Computed values

Y2MgMnO6 in No. 12, (31-1) surface, terminated by 2 O over O / r2SCAN+U / filled surface states above valence top 0.39 eV / empty surface states below conduction bottom 0.87 eV / tensile surface stress averaged over directions 0.8 N/m
Sr6YMn(BO3)6 in No. 2, (3-10) surface, terminated by 2 O over O / r2SCAN+U / filled surface states above valence top 0.62 eV / empty surface states below conduction bottom 0.20 eV / tensile surface stress averaged over directions 1.1 N/m
C18H14CuN8 in No. 2, (010) surface, terminated by N over C (out of CH), N, H, H, C, C, H (out of CH), C, C, CNH, H, C and C / r2SCAN+rVV10 / filled surface states above valence top 0.39 eV / tensile surface stress averaged over directions 0.0 N/m
Sr2AlSbO6 in No. 225, (311) surface, terminated by half a layer of Sb over SrO3 / r2SCAN / filled surface states above valence top 0.57 eV / tensile surface stress averaged over directions 0.8 N/m
tantalum borate in No. 141, (110) surface, terminated by 2 O over TaB / r2SCAN / filled surface states above valence top 0.21 eV / tensile surface stress averaged over directions 3.7 N/m
BaNb2O3(PO4)2 in R-3c, (10-14) surface, ending in O over O, O and Nb / r2SCAN / filled surface states above valence top 1.28 eV / tensile surface stress averaged over directions -1.0 N/m
Al10Ge2O19 in No. 36, (110) surface, terminated by AlO2 over AlO, AlO2 and AlO2 / r2SCAN / filled surface states above valence top 0.23 eV / tensile surface stress averaged over directions 1.6 N/m
thortveitite-type indium germanate, (010) surface, terminated by In over 2 O / r2SCAN / filled surface states above valence top 0.40 eV / tensile surface stress averaged over directions 1.1 N/m
rosiaite-type calcium metaantimonate, (10-10) surface, terminated by half a layer of CaO2 over Sb / r2SCAN / filled surface states above valence top 0.53 eV / empty surface states below conduction bottom 0.22 eV / tensile surface stress averaged over directions 0.2 N/m
sillimanite-type lithium zinc fluorosulfate, (101) surface, terminated by half a layer of Li over F / r2SCAN / filled surface states above valence top 0.34 eV / empty surface states below conduction bottom 0.61 eV / tensile surface stress averaged over directions 0.0 N/m
Rb3Mn2Cl7 in No. 139, (112) surface, terminated by half a layer of Cl over Cl, Rb, half a layer of Cl and Mn / r2SCAN+U+rVV10 / filled surface states above valence top 0.45 eV / tensile surface stress averaged over directions 0.2 N/m
Cs2PtH6 in Fm-3m, (331) surface, ending in 2 H over Cs / r2SCAN / filled surface states above valence top 0.28 eV / tensile surface stress averaged over directions 0.1 N/m